Calculations on Na6O(O2)2 (R3m) with r2SCAN yield a total magnetic moment per atom of 0.00 μ_B/atom. Calculations on Ba3ZnON2 (P4/mmm) with r2SCAN yield a total magnetic moment per atom of 0.00 μ_B/atom.